crystal	space group	case	functional	remark	diffusion barrier in the (010) plane without zero-point correction [eV]	ZPE-corrected diffusion barrier in the (010) plane [eV]
molybdenum hemicarbide	Pbcn, no. 60	chlorine diffusing interstitially	DFT (r2SCAN)	not checked against measurements; the lowest interstitial has a host atom off its site, which may take a high barrier to reach; in the undisturbed crystal it would dissolve less, bind to vacancies more strongly and perhaps move faster; the small cell strains the saddle, raising its energy; reaching this path from the most stable site may cost more	2.23	2.21